DFT results

With PBEsol ΔSCF on HSE06 geometries, we obtain for a Si atom (bonded to 1 H at 1.79 Å and 4 C at 1.89 to 1.93 Å; bonded to the added H; 6.4 Å into the 4H-SiC from the interface at the C face (000-1) of 4H-SiC) at interstitial H (charge -1; 7.0 Å into the 4H-SiC from the interface at the C face (000-1) of 4H-SiC) in a stack of SiO2 on the polar faces of 4H-SiC (model 3) (remark: atoms' shifts narrowly missed their lab check; one small model of the interface; the frozen core made Si's shifts 12% too large in test molecules) a defect-induced shift in the Si 2p binding energy of the same atom of -0.51 eV, an initial-state part of the defect-induced Si 2p BE shift (same atom, with vs. without the defect) of -0.46 eV and a final-state contribution to the Si 2p core-level shift relative to the same atom without the defect of -0.05 eV.

With LAK on r²SCAN geometries, we obtain for an O atom (bonded to 3 In; to 4 In without the defect; 3.42 Å from the defect) at an O vacancy (charge +2; the missing O was bonded to 4 In; nearest metals In at 2.2 Å, In at 2.6 Å, In at 2.7 Å, In at 3.1 Å and In at 3.6 Å) in amorphous In-Ga-Zn-O (In:Ga:Zn = 3:1:1) (remark: such values missed their lab check; a learned potential made the glass) a ¹⁷O QCC (C_Q) of -3.62 MHz.

With LDA on r²SCAN+rVV10 geometries, we obtain for a w-Al₀.₆₇Sc₀.₃₃N(0001) capacitor (Pt(111) electrodes, shorted, V = 0) (8 cation planes thick, ordered alloy with zigzag chains of the rarer cation, fcc Pt strained to fit the film, abrupt single-domain model, with Ta in place of the metal of the electrode's first plane at its top interface, at the top electrode) (remark: the same calculation in r2SCAN+rVV10 missed its lab check; an electrode reconstructed; includes any change in the interface's bonding) a ΔΦB for electrons (P away from electrode − P toward electrode) of -0.89 eV.

With r²SCAN+rVV10, we obtain for layered hexagonal (held flat) GaN with Zn on 25% of the cation sites and W on 8.33% of the cation sites (stress-free, one quasi-random Ga32Zn12W4N48 cell) a mean Bader charge on Ga atoms of 1.68 e, a mean Bader charge on W atoms of 2.49 e, a mean Bader charge on Zn atoms of 1.15 e and a mean Bader charge on N atoms of -1.62 e.

With r²SCAN, we obtain for Au on Ga's site at the As core of the 30° Shockley partial in GaAs [F-43m] (Burgers vector 1/6⟨112⟩, line along ⟨110⟩, glide plane (111), core structure: glide set, with its core atoms paired along the line, one defect per 16.0 Å of line) (remark: not checked against measurements; includes the potential of a charged line, which depends on the cell) a core-site defect level (0/-1) above bulk Ev of 0.44 eV.

Calculations on the reaction OH(surface) + HBr(g) → Br(surface) + H2O(g) on hydroxylated monoclinic ZrO2(001), with 7.5 bridging OH per nm², after replacing 3.7 OH per nm² by Br (1.07 nm² cell) with HSE06//r²SCAN+rVV10 (remark: not checked against measurements) yield a mean reaction energy between zero coverage and this coverage of -0.01 eV and a mean reaction energy between 1.9 nm⁻² and this coverage of 0.02 eV.

Calculations on the etch step (*Si)3SiCl + Br(g) → (*Si)2SiBrCl + *Si• (Br• breaking the Si-Si back bond) on Si(111) terminated with one Cl per outermost Si atom (1.15 nm^2 surface supercell) with HSE06-D3(BJ)//r²SCAN+rVV10 with a ωB97M-V cluster correction (remark: r2SCAN+rVV10 missed its lab check on barriers; semilocal DFT tends to lower or remove radicals' barriers; without the halogen atom's spin-orbit coupling) yield an apparent activation barrier relative to the separated reactants of 1.24 eV.

Calculations on an O atom (bonded to 2 In, 1 Ga and 1 Zn; 3.47 Å from the defect) at interstitial H (charge -1; as H on metal; nearest metals Zn at 1.6 Å, Zn at 1.7 Å, Zn at 2.8 Å, Zn at 2.8 Å and Ga at 3.0 Å) in amorphous In-Ga-Zn-O (In:Ga:Zn = 2:1:3) with HSE06 on r²SCAN geometries (remark: such values missed their lab check; a learned potential made the glass; usually not the lowest form at this charge; the sign means little, as η is near 1) yield a ¹⁷O QCC (C_Q) of -1.36 MHz.

Calculations on an O atom (bonded to 2 In and 2 Zn; 3.52 Å from the defect) at an O vacancy holding one H (charge +1; as H on metal; the missing O was bonded to 3 In and 1 Zn; nearest metals In at 2.0 Å, Zn at 2.2 Å, In at 2.2 Å, In at 2.7 Å and Zn at 3.3 Å) in amorphous In-Zn oxide (In:Zn = 2:1) with r²SCAN (remark: such values missed their lab check; a learned potential made the glass) yield a ¹⁷O QCC (C_Q) of -0.59 MHz and an electric field gradient asymmetry parameter of 0.85.

With HSE06, we obtain for a N–Be defect pair (N_C–Be_Si) in 4H-carborundum [P6₃mc] (minimum-energy configuration at every charge state) (remark: not checked against measurements) a lowest principal value of the defect elastic dipole, q = -1, Fermi energy at the valence-band maximum (expansion positive) of -7.6 eV, a middle of the three eigenvalues of the elastic dipole P, charge state q = -1, Fermi level pinned at the VBM, P > 0 for expansion of -7.6 eV and a largest principal elastic dipole component, q = -1, Fermi level referenced to and set at the VBM (positive sign for lattice dilation) of -1.3 eV.

Calculations on SiCl4 adsorbed on Si-terminated TaSi2(10-12) precovered with 6.5 CH3 per nm² (1.53 nm² cell) with rev-vdW-DF2 (remark: the surface itself rearranges) yield a maximum Cl–Si bond distance in the adsorbate of 2.04 Å.

Calculations on the reaction CH3OH* → CH3* + OH* on Ir(111) precovered with 2.5 Me-amd per nm² (1.61 nm² cell, Me-amd: N,N'-dimethylacetamidinate) with rev-vdW-DF2 (remark: not checked against measurements) yield a reaction energy E_rxn, non-interacting separate adsorbates of -0.04 eV.